Simulation summary

According to rigid-ion Morse (force field), BaCu2O2 (I41/amd) (+6.75% shear strain between [001] and [100]) has a strain energy Es of 3.466 meV atom⁻¹ and a stress in shear of 1.039 GPa.
At the DD-PBE0+SOC level, HS2Sb (C2/m) (+1.6% biaxial strain in the (010) plane) shows a computed lowest direct bandgap of 2.231 eV.
According to HSE06, CrN2Ti (P4/mmm) has a volume of 9.1 Å³/atom.
At the rVV10 level, GePbSe2Sn2Te2 (Pm) (remark: without LO-TO splitting) shows a maximum zone-center phonon frequency (no LO-TO splitting) of 173 cm-1.
According to PET-OMAD-S (machine-learned potential), CdMg4S5 (I-4m2) has a bulk modulus K of 57 GPa.
According to r2SCAN, ScTi3Ag4 (I4mm) has a formation energy from the elements of -0.06 eV atom⁻¹.
At the PBEsol level, As2Au2CsK3 (Pm) (remark: doubtful) shows an orientationally averaged electronic relative permittivity εr,∞ of 7.495 and a n_avg (long-wavelength limit, mean over directions) of 2.738.
At the LDA level, Nb3S4Ta3 (Amm2) (remark: doubtful: it includes the strain energy of another functional's geometry) shows an E_mix (ref. Nb3S2 and Ta3S2, both I4/mmm) of 12.98 meV atom⁻¹.
According to r2SCAN, stannite-type Cu2GeTe4Zn has a formation energy from the elements of -0.23 eV atom⁻¹.
According to r2SCAN, Y3ScIr4 (P4/mmm) has a DOS within ~0.2 eV of EF of 0.297 states/eV per atom.
At the PBEsol level, BaNi3 (R-3m) (-2% uniaxial strain along [0001]) (remark: without LO-TO splitting) shows a maximum zone-center phonon frequency (no LO-TO splitting) of 271 cm-1.
According to LAK, Pb2SeTe2Zn (I-4m2) has a formation energy from the elements of -0.44 eV atom⁻¹.
According to HSE06, Ni2CuSb (Fm-3m) has a computed E_gap of 0.00 eV.
According to HSE06, GaHfNbTi (P4mm) has a lowest zone-centre optic mode frequency (negative when imaginary) of 126.7 cm-1.
At the GFN1-xTB (tight binding) level, AlB4N5 (Imm2) shows a bulk modulus K of 298 GPa.
According to rev-vdW-DF2, AuGeTe4 (C2/m) (+2.4% biaxial strain in the (010) plane, other dimensions held) has a DOS within ~0.2 eV of EF of 0.587 states/eV per atom, a strain energy Es of 10.09 meV atom⁻¹ and an average in-plane stress (tensile positive) of 2.131 GPa.
At the PET-MAD-S 1.6+D3(BJ) (machine-learned potential) level, InN2Sc (I41/amd) (+0.75% biaxial strain in the (001) plane) shows a volume of 11.9 Å³/atom.
At the r2SCAN+rVV10+SOC level, GeHg2Sb4Si (I-4) shows a volume of 30.2 Å³/atom.
At the HSE06 level, PtPdGeSi (Pmn21) shows a volume of 15.5 Å³/atom.
According to optPBE-vdW, Al2CaZn2 (P4/mmm) (remark: without LO-TO splitting) has a maximum zone-center phonon frequency (no LO-TO splitting) of 289 cm-1.
At the evGW@r2SCAN level, Hf3O8Sn (P2) shows a computed E_gap of 6.39 eV.
At the PBEsol+D3(BJ) level, AlBaCuZn (R3m) shows a formation energy from the elements of -0.15 eV atom⁻¹.
At the SevenNet-0 (machine-learned potential) level, CaN4RuSr3 (P1) (remark: doubtful: it relaxed to a cell whose proportions differ from the given one's by over 8%) shows a bulk modulus K of 43 GPa.
At the PBEsol level, GaInV10 (C2/m) (-1% biaxial strain in the (100) plane) shows a DOS within ~0.4 eV of EF of 0.949 states/eV per atom, a strain energy Es of 2.554 meV atom⁻¹ and an average in-plane stress (tensile positive) of -3.063 GPa.
At the r2SCAN+SOC level, C6NbSi5 (P3m1) shows a DOS within ~0.4 eV of EF of 0.181 states/eV per atom.
According to MS-B86bl, F2FeO2Sr2 (I4/mmm) has a magnetic moment per atom of 0.52 μ_B/atom.
At the r2SCAN level, Cd3Sb2 (P-3m1) shows a mass density of 7.032 g/cm^3, a mean nearest-neighbour (NN) spacing of 2.956 Å, a cell parameter a of 4.559 Å, a unit-cell edge length c of 7.620 Å and an average distance from the Cd site to its first coordination shell of 3.017 Å. Measurements on Cd3Sb2 (monoclinic) find a density of 7.07 g/cm³.
According to LDA, AlCaIr2Zr (I-4m2) has a volume of 19.4 Å³/atom.
According to r2SCAN, CuHfSn (P-6m2) has a bulk resistivity × MFP, c direction of 28.64 10⁻¹⁶ Ω m².
At the PBEsol+D3(BJ) level, As2BeMgP2Sn2 (P1) (+2% biaxial strain in the (001) plane) shows a computed lowest direct bandgap of 0.671 eV.
At the MS-B86bl level, FrHgLiS2 (I-4m2) shows a volume of 27.8 Å³/atom.
At the r2SCAN+D4 level, Ba2O6SeSr (Fm-3m) shows a volume of 14.6 Å³/atom.